Formula, Space group, Theory, Heat of formation [eV atom⁻¹]
triclinic SrCa(SO₄)₂, "P1̄, triclinic", DFT-HSE06, -2.31
monoclinic LiVO₂(OH)₂, "C2/c, monoclinic", r2SCAN+rVV10, -1.99
monoclinic HfTaNbC₃, "C2/c, monoclinic", DFT-r2SCAN, -0.83
hexagonal Zr₅ZnGe₃, "P6₃/mcm, hexagonal", DFT (LDA), -0.79